Task: estimate the RPBE against the same mixture result for LaMgAl (Imma) (compare: mixture).
Answer: energy in RPBE above the mixture of its competing phases 7 meV per atom

Task: estimate the r2SCAN+rVV10 result for LuSbO₄ (P2/c).
Answer: energy of formation -2.65 eV per atom

Q: What does DFT-r2SCAN give for Li₃Ni₂FeO₆ (C2/m)?
A: The energy of formation is -1.64 eV per atom.

Task: estimate the DFT-HSE06 result for ScVBO₄ (Pnma).
Answer: energy of formation -3.01 eV per atom

Task: estimate the DFT-r2SCAN result for Nb₄TcSi (P4/mcc).
Answer: net moment 0.00 μB per atom

Task: estimate the DFT-r2SCAN result for tetragonal double perovskite Sr₂CdWO₆.
Answer: volume 13.6 Å³ per atom

Task: estimate the DFT-r2SCAN result for Au2InBi (P-6m2).
Answer: energy of formation -0.14 eV per atom

Q: What does r2SCAN+rVV10 give for TlGaSe₂ (I4/mcm)?
A: The energy of formation is -0.68 eV per atom.

When CsLuO2 (phase not stated) is measured, the density is 7.8 g/cm³.
Q: What does DFT-r2SCAN give for CsLuO₂ (P6₃/mmc)?
A: The density is 7.99 g/cm³, the energy above competing phases is 5 meV/atom and the cohesive energy is 5.54 eV/atom.

Q: What does DFT-r2SCAN give for Cr₂TeSeBr (Pnma) (remark: the magnetic order is undecided)?
A: The net moment is 1.40 μB per atom.

Task: estimate the r2SCAN+rVV10 result for Lu₂HgS₂F₄ (P3̄m1).
Answer: volume 14.7 Å³ per atom

Task: estimate the r2SCAN+rVV10 result for NaCuS (P63/mmc).
Answer: calculated band gap 0.79 eV

Q: What does an optimally tuned hybrid with spin-orbit coupling give for alpha-NaFeO2-type SrHfN2 (R-3m)?
A: The calculated band gap is 1.02 eV.

Q: What does DFT-PBE give for CePd₄Al₈ (I4/mmm)?
A: The volume is 16.6 Å³ per atom.

Task: estimate the DFT-r2SCAN result for CoB₂O₄ (I4̄).
Answer: density 4.12 g/cm³, energy above competing phases 54 meV/atom and cohesive energy 6.21 eV/atom

Task: estimate the DFT-r2SCAN result for AcThTaO₆ (Cmc2₁).
Answer: energy of formation -3.73 eV per atom